compound  symmetry  system  observed  theory  remark  result
Mg3CdO4  Pm-3m  -  -  SevenNet-l3i5 (machine-learned potential)  -  elastic-constant Debye temperature T_D 596.0 K
In3Ga3S3Te2Se  -  sheet  -  GGA-PBE  doubtful: it includes the strain energy of another functional's geometry  ΔE_mix vs. isostructural 2D InGaSSe and 2D InGaSTe -3.044 meV/atom
Ga2SeS  C2/m  sheet, layer number N = 1  -  r2SCAN+D3(BJ)  -  valence band maximum below the vacuum level 6.19 eV
6H-BaTiO3  -  neutral interstitial Ti, 30 atoms/cell  BaTiO3 (P4mm): band gap = 3.2 eV (undoped)  PBE0  doubtful: the moment doesn't fit the electron count, so bands are partly filled on this k-mesh  calculated widest gap in the density of states around E_F 1.436 eV; calculated gap between the highest occupied and lowest unoccupied levels 0.000 eV; total spin moment per cell 1.5 μ_B; highest spin moment of any atom 1.239 μ_B
SiTiN2  R-3m  (11-20) surface, 6.9 Å thick film  -  GGA-PBE  -  calculated band gap 0.00 eV
AgSe  F-43m  -  -  MACE-MPA-0 (machine-learned potential)  -  mean atomic volume 27.7 Å³ per atom
Na4TiP2O9  Cmme  Cd-on-Na substitution (site 1 of 3), 1/8 substitution  -  r²SCAN  -  total spin moment per cell 1 μ_B; highest spin moment of any atom 0.366 μ_B
Cd2ZnHgSSe3  Pm  -  -  Stillinger-Weber (force field)  -  compression modulus 59 GPa
TiNbCu4  Amm2  (110) surface, 5.7 Å thick film  -  WC  doubtful: it includes the strain energy of another functional's geometry  γ_surf 2.50 J/m^2
Ga2AlAs2Sb  P3m1  (11-20) surface, 8.2 Å thick film  -  HSE  -  calculated direct band gap 1.929 eV
L12 Pd3Au  -  neutral Au vacancy defect, 32 atoms/cell  -  r²SCAN  doubtful  DOS within ~0.4 eV of E_F 1.112 states/eV per atom
HfTa2C3  P-3m1  (10-10) surface, 8.3 Å thick film  -  GGA-PBEsol  -  γ_surf 4.08 J/m^2
InAlN2  P3m1  -  Al0.5In0.5N (alloy, wurtzite, P63mc): optical gap = 2.56 eV (film, sputtered on sapphire, degenerate n-type 10^20-10^21 cm-3, Burstein-Moss shifted)  B3PW91  -  calculated band gap 2.45 eV
In2Ga2ScAlN6  P1  -  -  DFT-LDA  -  mean atomic volume 12.6 Å³ per atom
ScAlO3  R-3  (11-20) surface, 5.0 Å film  -  DFT-LDA  -  γ_surf 1.74 J/m^2
AlBN2  Cm  neutral interstitial B, 32-atom cell, μ_i = μ_i(pure element)  -  GGA-PBE  -  ΔE_f 3.35 eV